DFT results

crystal; symmetry; method; result
K2Li2TiO4; P21/c; r2SCAN; "density 2.65 g/cm3; E_hull (compound itself excluded from the hull) 18 meV atom⁻¹; cohesive energy (E_coh) 4.75 eV atom⁻¹"
triclinic Zn11PdTe8Se4; P1; r2SCAN+rVV10; "density 5.77 g/cm3; E_hull (compound itself excluded from the hull) 80 meV atom⁻¹; cohesive energy (E_coh) 2.78 eV atom⁻¹"
trigonal Ti3H5O; P-3m1; r2SCAN; "density 3.90 g/cm3; E_hull (compound itself excluded from the hull) 37 meV atom⁻¹; cohesive energy (E_coh) 4.15 eV atom⁻¹; DOS(EF) 0.29 per eV per atom"
rhombohedral CaCoO2; R-3m; r2SCAN; "density 4.79 g/cm3; E_hull (compound itself excluded from the hull) 112 meV atom⁻¹; cohesive energy (E_coh) 5.22 eV atom⁻¹"
CaReO4; I41/a; r2SCAN; "density 6.14 g/cm3; cohesive energy (E_coh) 5.86 eV atom⁻¹"
Be2SiC2; P-4m2; r2SCAN+rVV10; "density 2.88 g/cm3; E_hull (compound itself excluded from the hull) 241 meV atom⁻¹; cohesive energy (E_coh) 5.67 eV atom⁻¹"
Zr4W3Mo3Re2; P-6m2; r2SCAN; "density 12.02 g/cm3; E_hull (compound itself excluded from the hull) 19 meV atom⁻¹; cohesive energy (E_coh) 6.76 eV atom⁻¹; DOS(EF) 0.53 per eV per atom"
monoclinic Pd2SbTe3; Cm; r2SCAN+rVV10; "density 8.15 g/cm3; cohesive energy (E_coh) 3.51 eV atom⁻¹; DOS(EF) 0.344 per eV per atom"